compound  symmetry  case  method  remark  result  measured
Ag2HgSnS4  I-42m  +0.5% uniaxial strain along [001]  r2SCAN  -  calculated E_gap 0.31 eV  unstrained Ag2HgSnS4 (orthorhombic): band gap 1.45 eV (77 K)
iron monosilicide (FeSi)  #221  biaxial ε_∥ = -1%, (111) plane  HSE06  -  volume 9.9 Å³/atom  -
Be2PN3  Cmc21  -  r²SCAN+D3(BJ)-ATM  -  volume 7.8 Å³/atom  -
Cr3Si-type RhNb₃  -  -  HSE06  -  calculated E_gap 0.00 eV  band gap 0 eV (A15, a metal, no gap)
tin diselenide (SnSe₂)  #194  -  rVV10  doubtful  extinction coefficient at 589 nm 1.966  -
SnCuY₃S₇  #173  biaxial ε_∥ = +3%, (0001) plane  r2SCAN  -  calculated E_g^dir 2.132 eV  -
Ti₄N₂AsSb  #187  -  mBEEF  -  formation enthalpy -1.22 eV atom⁻¹  -
LiSbS₂  #62  -  HSE06+D3(BJ)  -  min. optical phonon freq. at Γ (imag. as negative) 10.67 cm^-1  -
Pt₂ZrSr  #123  -  PBEsol  -  elastic constant C33 162.7 GPa; elastic constant C44 31.28 GPa; Poisson's ratio (Hill) 0.321; polycrystalline longitudinal sound velocity 3.674 km s⁻¹; S-wave velocity of the polycrystalline material 1.885 km s⁻¹; Debye temperature from elastic constants 227.1 K  -
Sr2CN2F2  P-3m1  +0.5% uniaxial strain along [1-100]  PBEsol  -  volume 16.5 Å³/atom  -
epsilon-Cu3Sn  Pmmn  -  r²SCAN+SOC  doubtful: it includes the strain energy of another functional's geometry  formation enthalpy 0.03 eV atom⁻¹  formation enthalpy -32.8 kJ/mol, or -0.085 eV/atom (orthorhombic Cu3Ti type)
cobalt phosphoselenide (CoPSe)  #198  -  vdW-DF2  -  min. optical phonon freq. at Γ (imag. as negative) 145.8 cm^-1  -
scandium(III) telluride (Sc₂Te₃)  #167  -  PET-OMAD-S (machine-learned potential)  -  elastic constant C44 31.45 GPa; Poisson's ratio (Hill) 0.276; polycrystalline longitudinal sound velocity 3.820 km s⁻¹; S-wave velocity of the polycrystalline material 2.125 km s⁻¹; Debye temperature from elastic constants 228.6 K  -
Cr3MnSn2  P4mm  -  r2SCAN  -  density of states within about 0.4 eV of the Fermi energy 0.910 states/eV per atom  -
Al₃PdRh₂  #123  -  PET-OMAD-S (machine-learned potential)  -  isotropic shear modulus μ (Hill approximation) 69.18 GPa; VRH-averaged elastic modulus E 183.6 GPa; elastic constant C11 282.2 GPa; elastic constant C12 108.3 GPa; elastic constant C13 158.6 GPa; elastic constant C33 189.0 GPa  -
RhAgTl₂H₆  #164  -  HSE06  -  average electron effective mass 0.46 m_e  -